Q: What does r2SCAN-D4/SMD//B3LYP-D4 with no outer waters and a literature proton hydration energy give for the aqueous half-reaction [Ru(NH3)(H2O)5]³⁺ + e⁻ ⇌ [Ru(NH3)(H2O)5]²⁺ (remark: the same calculation in ωB97M-V/SMD missed its lab check; the method's mean absolute error on like measurements is 0.26 V)?
A: The standard electrode potential relative to the standard hydrogen electrode (SHE) is 0.36 V.

Q: What does PBE0-D3(BJ)/SMD//B3LYP-D4 with 12 explicit outer waters give for the aqueous half-reaction [Fe(H3SiO4)(H2O)5]²⁺ + e⁻ ⇌ [Fe(H3SiO4)(H2O)5]⁺ (ligand, in any protonation state: silicate) (remark: the method's mean absolute error on like measurements is 0.19 V)?
A: The standard electrode potential relative to the standard hydrogen electrode (SHE) is 0.59 V.

Task: estimate the ωB97M-V/C-PCM//B3LYP-D4 with no outer waters result for the aqueous half-reaction [WO4]²⁻ + 2 H2O + H⁺ + e⁻ ⇌ [WO(OH)5]²⁻ (remark: the same calculation in ωB97M-V/SMD missed its lab check).
Answer: standard electrode potential relative to the standard hydrogen electrode (SHE) -1.00 V

Task: estimate the DLPNO-CCSD(T)/CBS//B3LYP-D4 plus ωB97M-V/SMD solvation with no outer waters and a literature proton hydration energy result for the aqueous half-reaction [SnF2(H2O)4]²⁺ + 2 e⁻ ⇌ [SnF2(H2O)] + 3 H2O (remark: the same calculation in ωB97M-V/SMD missed its lab check; the method's mean absolute error on like measurements is 0.29 V).
Answer: standard electrode potential relative to the standard hydrogen electrode (SHE) 0.78 V